{"formula": "amorphous Al2O3 on β-Ga2O3(-201)", "case": "O vacancy (charge +2; 1.0 Å into the amorphous Al2O3 from the interface; nearest its centre are O at 2.1 Å, Al at 2.2 Å and Al at 2.2 Å) in a stack", "xc": "PBEsol on HSE06 geometries", "remark": "atoms' shifts narrowly missed their lab check; one small model of the interface; the glass has partly ordered", "initial-state Al 2p core-electron binding energy shift (ΔCEBE) induced by the defect on one atom lying 2.8 Å from its centre, the lower in value of 2 classes at that radius [eV]": 0.66, "defect-induced chemical shift of the aluminum 2p binding energy (initial state, one atom, higher-valued of 2 environments at 2.8 Å from the defect centre) [eV]": 0.76, "initial-state O 1s core-electron binding energy shift (ΔCEBE) induced by the defect on one atom lying 2.8 Å from its centre, the lower in value of 2 classes at that radius [eV]": 0.43, "defect-induced chemical shift of the oxygen 1s binding energy (initial state, one atom, higher-valued of 2 environments at 2.8 Å from the defect centre) [eV]": 1.12, "defect-induced O 1s BE shift in the initial-state approximation (one atom, 2.9 Å from the defect center) [eV]": 0.82, "defect-induced O 1s BE shift in the initial-state approximation (one atom, 3.1 Å from the defect center) [eV]": -0.03}
{"formula": "Al2O3 on As-terminated In0.5Ga0.5As(001)", "case": "As dangling bond (backed by one As, one Ga and one In) with added F (charge -2; at the interface; nearest its centre are As at 1.4 Å, F at 1.4 Å and O at 2.7 Å) in a stack", "xc": "PBEsol on HSE06 geometries", "remark": "atoms' shifts narrowly missed their lab check; one small model of the interface; the alloy is an ordered stand-in; the passivant doesn't stay bonded at the defect; the defect has rebonded away from its first site", "defect-induced Al 2p BE shift in the initial-state approximation (one atom, 3.8 Å from the defect center) [eV]": -0.34, "defect-induced O 1s BE shift in the initial-state approximation (one atom, 3.8 Å from the defect center) [eV]": -0.79, "defect-induced O 1s BE shift in the initial-state approximation (one atom, 4.3 Å from the defect center) [eV]": -0.43, "defect-induced Al 2p BE shift in the initial-state approximation (one atom, 4.5 Å from the defect center) [eV]": -0.61, "defect-induced O 1s BE shift in the initial-state approximation (one atom, 4.6 Å from the defect center) [eV]": -1.18, "defect-induced Al 2p BE shift in the initial-state approximation (one atom, 4.6 Å from the defect center) [eV]": -0.42}
{"formula": "a-Al₂O₃ on a-In₃GaZn₂O₈", "case": "O vacancy with added H (charge +1; 0.8 Å into the amorphous In3GaZn2O8 from the interface; nearest its centre are H at 0.0 Å, Al at 1.7 Å and In at 2.0 Å) in a stack", "xc": "PBEsol on HSE06 geometries", "remark": "atoms' shifts narrowly missed their lab check; one small model of the interface", "defect-induced Al 2p BE shift in the initial-state approximation (one atom, 3.4 Å from the defect center) [eV]": 0.58, "defect-induced In 3d BE shift in the initial-state approximation (one atom, 3.5 Å from the defect center) [eV]": 0.21, "defect-induced O 1s BE shift in the initial-state approximation (one atom, 3.6 Å from the defect center) [eV]": 0.53}
{"formula": "Al₂SiO₅/GaN(0001)", "case": "Ga dangling bond (backed by three N) with added F (charge 0; 0.2 Å into the GaN from the interface at the Ga face (0001) of GaN; nearest its centre are F at 0.9 Å, Ga at 0.9 Å and N at 2.1 Å) in a stack", "xc": "PBEsol on HSE06 geometries", "remark": "atoms' shifts narrowly missed their lab check; one small model of the interface", "defect-induced Al 2p BE shift in the initial-state approximation (one atom, 2.9 Å from the defect center) [eV]": 0.04, "defect-induced Ga 2p BE shift in the initial-state approximation (one atom, 3.0 Å from the defect center) [eV]": 0.03, "initial-state O 1s core-electron binding energy shift (ΔCEBE) induced by the defect on one atom lying 3.3 Å from its centre, the lower in value of 2 classes at that radius [eV]": -0.29, "mean initial-state O 1s core-level shift (CLS) in binding energy due to the defect for 2 atoms at 3.3 Å from its centre (higher in value of 2 inequivalent sets there) [eV]": -0.11, "defect-induced Ga 2p BE shift in the initial-state approximation (one atom, 3.4 Å from the defect center) [eV]": 0.06, "defect-induced O 1s BE shift in the initial-state approximation (one atom, 3.5 Å from the defect center) [eV]": -0.24}